First-principles data

RPBE on rescaled PBEsol geometries predicts that an additional O atom in a-VN (begun with parallel moments, mean over cells, most stable site half filled in equilibrium with ideal triplet O2 gas) (remark: not checked against measurements; a most stable site has a host atom moved to another place, and a lower one may have been missed; the glass itself settled at a site, which makes this unsure; the magnetic state may change with the impurity at a site; a learned potential made the glass) has a log10 of the gas pressure in bar at 25 °C of -82.1, a log10 of the gas pressure in bar at 100 °C of -63.7 and a log10 of the gas pressure in bar at 400 °C of -31.1.